Calculated properties

Zr-doped monoclinic HfO2 (P21/c) with 25% of cation sites substituted, zero external stress, random alloy modelled by one Hf24Zr8O64 SQS | DFT (LDA) (remark: not checked against measurements) | direction-averaged optical permittivity 5.06
amorphous Ga-Zn oxide (Ga:Zn = 1:5), Zn atom (neighbours O at 1.97, 1.98, 1.98 and 2.00 Å; nearest metal Zn at 2.79 Å; 3.03 Å from the defect) at interstitial H (charge 0; as H on metal; nearest metals Zn at 1.7 Å, Zn at 1.7 Å, Ga at 2.9 Å, Zn at 3.0 Å and Zn at 3.1 Å) | DFT (r2SCAN) (remark: a learned potential made the glass; the structure isn't a minimum in HSE06; the isotropic part lacks core polarization; this form is never the stable one in HSE06) | isotropic HFCC of ⁶⁷Zn -9.0 MHz | ⁶⁷Zn hyperfine tensor eigenvalue closest to zero -7.6 MHz | ⁶⁷Zn hyperfine principal value (intermediate in magnitude) -8.7 MHz | largest-magnitude ⁶⁷Zn A-tensor principal component -10.7 MHz